Computed values

| crystal | symmetry | theory | net magnetic moment μ [μ_B/atom] |
|---|---|---|---|
| ScOCl | P4/nmm | HSE06+D3 | 0.00 |